According to band alignment (HSE06, as a correction to r2SCAN), La4Nd2O9(0001) surface (P-3m1) (against: Si) (remark: about 0.4 eV more on a face of like energy; 4f levels left out) has a HSE06 conduction band offset relative to silicon of 3.24 eV.